DFT (PBEsol) run on (10-10) NbTaN2 surface in P-3m1, t_film = 10.0 Å finished: DOS within ~0.2 eV of E_F = 0.377 states/eV per atom
PBE0@PBE run on (001) SnF2 surface in P41212, t_film = 15.0 Å finished: VBM depth below vacuum = 6.86 eV
DFT (PBE) run on MoNbCN in P3m1 finished: B_0 = 324 GPa
DFT (PBE) run on (110) Pd2GeSi surface in P4/mmm, t_film = 4.3 Å finished: electron work function = 4.56 eV
DFT-LDA run on SiGe3S4Se4 in P1 (remark: doubtful) finished: directionally averaged hole effective mass (harmonic mean) = 0.555 m_e
DFT (PBE) run on TiRuO4 in P-421m, neutral Ru vacancy, 24-atom cell, from the pure elements finished: defect formation enthalpy ΔH_f = 3.97 eV
DFT-LDA run on (100) CuBiSeO surface in P4/nmm, t_film = 7.8 Å finished: CBM depth below vacuum = 4.08 eV
DFT-LDA run on V2AlC MAX phase in P63/mmc, neutral Al vacancy, 32-atom cell, from the pure elements (remark: doubtful: it includes the strain energy of another functional's geometry) finished: defect formation enthalpy ΔH_f = 3.23 eV
DFT (PBE) run on (101) β-Sn surface, t_film = 14.2 Å finished: mean distance to the closest neighbouring atom = 2.992 Å, extent of the slab's atomic coordinates along the surface normal = 10.90 Å, shortest interatomic distance = 2.986 Å
PET-OMat-S (machine-learned potential) run on Mg2La12InPb in P1 finished: ΔE_f = -0.16 eV per atom
MACE-MPA-0 (machine-learned potential) run on GeSiS2O2 in C2 finished: B_0 = 36 GPa
DFT (r2SCAN) run on (11-20) Ta2AsP surface in P-6m2, t_film = 6.6 Å finished: surface energy σ = 2.30 J/m^2